LiTiReO$_6$ [P312]; r2SCAN; calculated density: 5.54 g/cc; energy above the convex hull of competing phases: 162 meV/atom; cohesive energy: 5.67 eV atom⁻¹
CrB-type YbSi [Cmcm]; r2SCAN; volume per atom: 21.8 Å³/atom
Ta$_2$O$_5$ (tantalum(V) oxide) [I4$_1$/amd]; DD-r2SCANH with spin-orbit coupling; DD-r2SCANH minimum direct gap minus fundamental gap: 0.46 eV
Ag$_5$Fe$_3$In$_2$S$_{10}$ [Pm]; r2SCAN+rVV10; ΔE$_f$: -0.45 eV atom⁻¹
KMoF$_4$ [P2$_1$]; r2SCAN; highest magnetic moment on any atom: 1.65 μ_B; J$_s$: 0.00 T; energy advantage of parallel spin alignment over the best alternative arrangement: -23 meV per magnetic atom
KCu2VS4 [P-42m]; PBE; volume per atom: 27.0 Å³/atom
CaRhTeO$_6$ [P312]; r2SCAN (remark: the magnetic order is undecided); highest magnetic moment on any atom: 0.50 μ_B; J$_s$: 0.10 T; energy advantage of parallel spin alignment over the best alternative arrangement: 0.0 meV per magnetic atom
ZnMnBr$_4$ [R$\bar{3}$m]; r2SCAN+U+rVV10 (remark: the magnetic order is undecided); net magnetization: 0.83 μB/atom
BSe (boron monoselenide) [R$\bar{3}$m]; r2SCAN; net magnetization: 0.00 μB/atom
BaAg2GeS4 [I-42m]; r2SCAN+rVV10; ΔE$_f$: -0.93 eV atom⁻¹
Ba$_3$MnTc$_2$O$_9$ [R3m]; r2SCAN+U; net magnetization: 0.20 μB/atom
EuCr$_2$Si$_2$B [P4/mmm]; PBE; volume per atom: 14.6 Å³/atom